{"formula": "F-43m SiGe with [Mn_Ge] = 1.5×10²¹ cm⁻³ (6.25% of Ge sites)", "case": "ordered alloy, periodic array of neutral dopants, at the undoped r2SCAN lattice, no spin-orbit coupling", "xc": "HSE06 on r2SCAN geometries", "remark": "not checked against measurements; its carriers are neither clearly free nor bound; the valence band edge is ill-defined", "mean energy of the lowest minority-spin Mn d level in the conduction band (above the valence band edge) [eV]": 1.59, "bottom of the lowest minority-spin Mn d level in the conduction band (above the valence band edge) [eV]": 1.59, "top of the lowest minority-spin Mn d level in the conduction band (above the valence band edge) [eV]": 1.59, "filling of the lowest minority-spin Mn d level in the conduction band [%]": 0.0, "share on Mn of the lowest minority-spin Mn d level in the conduction band [%]": 50}